First-principles data

Q: What does DFT-PBEsol give for FeAl in Pm-3m (+2% biaxial strain in the (110) plane)?
A: The magnetization M is 0.4 μB/atom.

Q: What does DFT-PBEsol give for La₂FeScO₆ in P4/mmm (at 3 GPa)?
A: The volume is 12 Å³ per atom.

Q: What does DFT-PBEsol give for a sheet of BiTeI?
A: The lattice constant a is 4.326 Å, the average nearest-neighbour interatomic distance is 3.095 Å and the thickness t measured between outermost atomic centres is 3.762 Å.

Q: What does PBE+D3 give for Al2NP in P-6m2?
A: The volume is 16 Å³ per atom.

Task: estimate the DFT-PBE result for Cu₂NF in P4̄m2 (-0.8% (001) biaxial strain).
Answer: computed electronic band gap 0.0 eV

Q: What does DFT-r2SCAN give for Ag₂AsO₃F in C2/c?
A: The computed lowest direct bandgap is 0.434 eV.

Task: estimate the DFT-PBEsol result for HfZr3O8 in Pmm2 (+2% biaxial strain in the (100) plane, other dimensions held).
Answer: CBM effective mass 0.81 mₑ

Task: estimate the DFT-PBE result for Ba2ZrHfO6 in P4/mmm.
Answer: volume 15 Å³ per atom

Task: estimate the DFT-PBE result for MgZn2Te3 in P-4m2 (+6.75% shear strain between [100] and [001]).
Answer: directional harmonic mean hole mass ⟨1/m_h*⟩⁻¹ 0.281 mₑ

Task: estimate the PET-OMat-S (machine-learned potential) result for MnAl in Pm3̄m (in the MnRh lattice) (remark: without LO-TO splitting).
Answer: highest optical phonon frequency at Γ 288 cm-1

In experiments on FeF2 (P42/mnm), the density is 4.28 g/cm³ (rutile) and a = 4.7 Å (tP6).
Q: What does DFT-PBE give for rutile FeF₂ (remark: not the ground state)?
A: The calculated density is 4.113 g cm⁻³, the average nearest-neighbour interatomic distance is 2.014 Å, the lattice constant a is 4.732 Å, the c lattice constant is 3.384 Å and the Fe-site bond length averaged over the 6 nearest neighbours is 2.107 Å.

In the lab, OsP2 (Pnnm) shows a formation enthalpy of -31.5 kcal/mol (298 K).
Q: What does DFT-r2SCAN give for marcasite-type OsP₂?
A: The E_f is -0.6 eV atom⁻¹.

Experimentally, unstrained CdS (sphalerite, F-43m) has a band gap of 2.42 eV (298 K).
Task: estimate the HSE06@PBE result for zinc-blende CdS in F4̄3m (under biaxial strain of +3% in the (111) plane, other dimensions fixed).
Answer: computed electronic band gap 1.7 eV

Task: estimate the DFT-PBE result for BeZn2S2Se in P3m1.
Answer: G_H 34.63 GPa, Young's modulus (Voigt–Reuss–Hill average) 89.19 GPa, elastic constant C11 116.5 GPa, elastic constant C12 46.23 GPa and elastic constant C13 39.31 GPa

Q: What does PW91 give for Pt₅InP in P4/mmm?
A: The density of states within about 0.2 eV of the Fermi energy is 0.193 states/eV per atom.

Task: estimate the DFT-PBE result for TiIrO4 in Cmmm.
Answer: density of states within about 0.2 eV of the Fermi energy 0.393 states/eV per atom